DFT results

compound, case, method, remark, result
an O vacancy near the interface of SiO2 on GaN(1-100), "0.7 Å into the amorphous SiO2 from interface 1, at a site bonded to 1 Ga + 1 Si", HISS, one site in one model; the same calculation in HSE06 missed its lab check, transition level above valence band of GaN (+2/+1) 0.51 eV; transition level above valence band of GaN (+1/0) 1.60 eV
a Ga vacancy with added 3 H near the interface of Al2O3 on GaN(0001), "3.4 Å into the GaN from interface 1, the Ga face, (0001), of GaN against Al2O3", HISS, one site in one model; a metastable level in HSE06; includes a wider rearrangement of the stack; the same calculation in HSE06 missed its lab check, transition level above valence band of GaN (+1/0) 0.80 eV
N vacancy near the interface of a Si₃N₄ layer on the polar faces of GaN, "in GaN, 6.0 Å from interface 2 (GaN (0001̄), N face, against Si₃N₄), 4 Ga neighbours", HISS, one site in one model; a metastable level in HSE06; the same calculation in HSE06 missed its lab check, transition level above valence band of GaN (+3/+2) 0.86 eV; transition level above valence band of GaN (+2/+1) 0.82 eV